| formula | system | functional | remark | mean static electronic polarizability [Å³] |
|---|---|---|---|---|
| gaseous Mg(iPr-amd) | name: (N,N'-diisopropylacetamidinato)magnesium | ωB97M-V without VV10//ωB97X-D3(BJ) | not checked against measurements | 25.7 |
| gaseous Au(PF3) | name: (trifluorophosphine)gold | ωB97M-V without VV10//ωB97X-D3(BJ) | not checked against measurements | 9.94 |
| gaseous SiH3(SiMe3) | name: (trimethylsilyl)silane | ωB97M-V without VV10//ωB97X-D3(BJ) | not checked against measurements | 14.5 |
| gaseous SbBr2 | name: antimony dibromide | ωB97M-V without VV10//ωB97X-D3(BJ) | not checked against measurements | 12.9 |
| gaseous Si2Cl6 | name: hexachlorodisilane (HCDS) | ωB97M-V without VV10//ωB97X-D3(BJ) | not checked against measurements | 19.4 |
| gaseous CF2BrI | name: bromodifluoroiodomethane | ωB97M-V without VV10//ωB97X-D3(BJ) | not checked against measurements | 10.6 |
| gaseous RuH3 | name: ruthenium trihydride | ωB97M-V without VV10//ωB97X-D3(BJ) | not checked against measurements | 6.18 |
| gaseous Nb(NH2)5 | name: pentaamidoniobium | ωB97M-V without VV10//ωB97X-D3(BJ) | not checked against measurements | 14.7 |
| gaseous InCl3(OH2) | name: aquatrichloroindium | ωB97M-V without VV10//ωB97X-D3(BJ) | not checked against measurements | 12.6 |
| gaseous SnH(NMe2)2 | name: bis(dimethylamido)hydridotin | ωB97M-V without VV10//ωB97X-D3(BJ) | not checked against measurements | 19.0 |
| gaseous MoCl4(PMe3) | name: tetrachloro(trimethylphosphine)molybdenum | ωB97M-V without VV10//ωB97X-D3(BJ) | not checked against measurements | 24.6 |
| gaseous Ir(NMe2) | name: (dimethylamido)iridium | ωB97M-V without VV10//ωB97X-D3(BJ) | not checked against measurements | 13.1 |
| gaseous Cr(acac)3 | name: tris(acetylacetonato)chromium | ωB97M-V without VV10//ωB97X-D3(BJ) | not checked against measurements | 36.3 |
| gaseous SnF4(OMe2) | name: (dimethyl ether)tetrafluorotin | ωB97M-V without VV10//ωB97X-D3(BJ) | not checked against measurements | 9.64 |
| gaseous HfF4(CO) | name: carbonyltetrafluorohafnium | ωB97M-V without VV10//ωB97X-D3(BJ) | not checked against measurements | 7.05 |
| gaseous HfHF3 | name: trifluorohydridohafnium | ωB97M-V without VV10//ωB97X-D3(BJ) | not checked against measurements | 5.67 |
| gaseous ScI2 | name: scandium diiodide | ωB97M-V without VV10//ωB97X-D3(BJ) | not checked against measurements | 15.8 |
| gaseous ZnMe(SiH3) | name: methyl(silyl)zinc | ωB97M-V without VV10//ωB97X-D3(BJ) | not checked against measurements | 10.9 |
| gaseous GeMe3Et | name: ethyltrimethylgermane | ωB97M-V without VV10//ωB97X-D3(BJ) | not checked against measurements | 14.1 |
| gaseous ZrCl(NH2)3 | name: triamidochlorozirconium | ωB97M-V without VV10//ωB97X-D3(BJ) | not checked against measurements | 12.7 |
| gaseous Ni(CO)3(PH3) | name: tricarbonyl(phosphine)nickel | ωB97M-V without VV10//ωB97X-D3(BJ) | not checked against measurements | 15.1 |
| gaseous In(OAc) | name: (acetato)indium | ωB97M-V without VV10//ωB97X-D3(BJ) | not checked against measurements | 10.8 |
| gaseous AsH2Br | name: bromoarsine | ωB97M-V without VV10//ωB97X-D3(BJ) | not checked against measurements | 8.31 |
| gaseous LuCl3 | name: lutetium trichloride | ωB97M-V without VV10//ωB97X-D3(BJ) | not checked against measurements | 11.4 |